Calculated properties

Task: estimate the r2SCAN molecular dynamics result for one impact of a neutral 25 eV Ar atom on β-Si3N4 (0001) face with 6.0 NH2/nm² plus 6.0 NH/nm², after 4.0/nm² of the NH2 were swapped for Cl (incident along the normal, on a line that passes 1.45 Å from Cl 0.3 Å above the top and 1.65 Å from H 0.8 Å below the top, slab at 0 K, depths below the host's highest atom, negative above it) (remark: one trajectory, not a mean).
Answer: nearest-neighbor distance dNN of the projectile at 1.2 fs 3.67 Å, nearest-neighbor distance dNN of the projectile at 7.1 fs 3.09 Å, nearest-neighbor distance dNN of the projectile at 13 fs 2.54 Å, nearest-neighbor distance dNN of the projectile at 19 fs 2.11 Å, nearest-neighbor distance dNN of the projectile at 26.7 fs 1.99 Å and nearest-neighbor distance dNN of the projectile at 33.9 fs 1.90 Å